DFT results

formula & space group & method & result & observed \\
\hline
B2 RuAl & Pm-3m & PBEsol & heat of formation -0.63 eV atom⁻¹ & formation enthalpy = -120 kJ/mol \\
germanium selenide (GeSe) & Pnnm, no. 58 & r²SCAN+D4 & modulus of elasticity in shear 20 GPa; tensile modulus 46 GPa & - \\